Calculated properties

r2SCAN molecular dynamics run on α-cristobalite SiO2(101) with 4.9 ≡Si–OH per nm² and 0.6 added HF per nm², recoil ejection of F from the surface, kick along the outward normal to the F atom, which has 1 F-Si bond to the surface and lies 1.62 Å below the highest atom, 1.63 nm² cell at 0 K (remark: not checked against measurements; from the kinematics of one elastic head-on hit from behind, so not a sputtering threshold) finished: lowest helium-ion bombardment energy capable of producing the threshold recoil = 14.7 eV, lowest neon-ion bombardment energy capable of producing the threshold recoil = 8.46 eV, lowest argon-ion bombardment energy capable of producing the threshold recoil = 9.67 eV, lowest krypton-ion bombardment energy capable of producing the threshold recoil = 14.0 eV, lowest xenon-ion bombardment energy capable of producing the threshold recoil = 19.1 eV, lowest primary electron energy able to impart the threshold recoil = 68.6 keV
ωB97M-V/C-PCM//B3LYP-D4 run on aqueous etch step in which H2O cleaves the Ge-Ge bond of Ge(OH)3-GeH3 (cluster model of Ge) with assistance from H3PO4, 3 further explicit waters, etchant at 1 mol/L, associative path (remark: this method missed its lab check; ωB97M-V's barriers for Ge and SiGe are far above those from measured etch rates) finished: Gibbs free energy barrier at 25 °C (largest rise from the reactants or any preceding minimum) = 170.0 kJ/mol, log10 of the per-bond transition state theory rate in s⁻¹ at 25 °C in 1 M etchant = -17.0
r²SCAN run on monoclinic hafnium oxide, substitutional silicon impurity at the hafnium site complexed with an oxygen vacancy defect, on the O site with 3 Hf neighbours at a mean 2.08 Å, net spin 1 μB at charge +1 and 0 μB at charge 0, in a metastable form at charge +1 (remark: one charge is never the lowest (negative U)) finished: mass-weighted lattice relaxation ΔQ between the +1 and 0 charge states = 3.23 amu^½ Å, largest atomic displacement between the +1 and 0 charge states = 0.33 Å
rev-vdW-DF2 run on bare Rh(111), ordered monolayer of the thiol C11H24S (R-SH → RS* + ½ H2, R = undecyl), 4.6 molecules per nm², 2 per cell (remark: this kind of calculation missed its lab check; such tilts were far too large) finished: average chain tilt angle with respect to the surface normal = 37 deg
HSE06 on r2SCAN geometries run on amorphous InGaZnO_x (In/Ga/Zn molar ratio 3/2/1), O atom (bonded to 1 Ga and 2 Zn; 3.32 Å from the defect) at an O vacancy holding two H (charge 0; as two H on metals; the missing O was bonded to 2 In and 1 Ga; nearest metals Ga at 2.0 Å, In at 2.0 Å, In at 2.2 Å, Ga at 3.2 Å and Ga at 3.4 Å) (remark: such values missed their lab check; a learned potential made the glass) finished: ¹⁷O quadrupole coupling constant (C_Q) = 5.49 MHz
HSE06 on r2SCAN geometries run on amorphous InGaZnO4 quenched at 3 K/ps, O atom (bonded to 2 In, 1 Ga and 1 Zn at 1.96 to 2.47 Å), defect-free, quenched sample 6 (remark: such values missed their lab check; a learned potential made the glass) finished: ¹⁷O quadrupole coupling constant (C_Q) = 5.87 MHz
HISS run on C-type yttrium oxide, substitutional calcium impurity at the yttrium site, on the Y site with 6 O neighbours at a mean 2.28 Å, net spin 2 μB at charge +1 and 1 μB at charge 0 (remark: the same atoms are lower as another defect; such values missed their lab check) finished: effective phonon energy at charge +1, +1/0 configuration coordinate = 32 meV, relaxation energy in charge state 0, from the equilibrium geometry of charge state +1 = 1.46 eV, Huang–Rhys factor on the q = 0 potential energy surface, starting from the q = +1 structure = 36, effective phonon energy at charge 0, +1/0 configuration coordinate = 36 meV, luminescence band width at 0 K for capture of an electron by the defect with charge +1 = 0.58 eV
binary-encounter-Bethe (BEB) theory on G0W0 levels//ωB97X-D3(BJ) run on gaseous ZnCl(OPh), name: chloro(phenoxo)zinc (remark: not checked against measurements) finished: total EI cross section (10 eV) = 0.396 Å², total EI cross section (12 eV) = 1.14 Å², total EI cross section (15 eV) = 3.43 Å², total EI cross section (20 eV) = 7.77 Å², total EI cross section (30 eV) = 14.2 Å², total EI cross section (50 eV) = 19.7 Å²
r²SCAN run on 3C-SiC [F-43m], Sc on Si's site, net spin 1 μB at charge 0 and 0 μB at charge -1 (remark: such barriers missed their lab check, and real ones can be far lower) finished: classical activation energy for electron capture at charge 0, from the CC diagram = 0.55 eV
r²SCAN run on LiF [Fm-3m], (211) surface, 15.5 Å slab, with a stepped cut in a cell of 5.64 × 6.91 Å, for the F atom 1.35 Å below the outermost atom (remark: the clean faces are a reconstruction, which may need heat to form) finished: q_Bader = -0.91 e, shortest F-Li interatomic distance = 1.937 Å
a collision-limit estimate on CCSD(T)//PBE0-D3(BJ) run on gas-phase reaction InMe2(SiCl3) → InMe2 + SiCl3 (remark: not checked against measurements) finished: log10 k∞ (s⁻¹), upper bound, 200 °C = -11.3, log10 k∞ (s⁻¹), upper bound, 300 °C = -6.0, log10 k∞ (s⁻¹), upper bound, 400 °C = -2.2
harmonic transition-state theory on RPBE//rev-vdW-DF2 run on the reaction SiCl4* → SiCl3* + Cl* on Ni/Si-terminated NiSi(111) precovered with 6.9 Cl per nm², 1.16 nm² cell (remark: the saddle has no imaginary mode on a rigid slab; the saddle is mainly another motion than the bond's breaking; may be too fast, as any rise to the separated fragments isn't counted; the reactant is unbound in this method, so this means little) finished: decadic logarithm of the forward rate coefficient in s⁻¹ at 200 °C = -19.1, decadic logarithm of the forward rate coefficient in s⁻¹ at 300 °C = -13.7, decadic logarithm of the forward rate coefficient in s⁻¹ at 400 °C = -9.9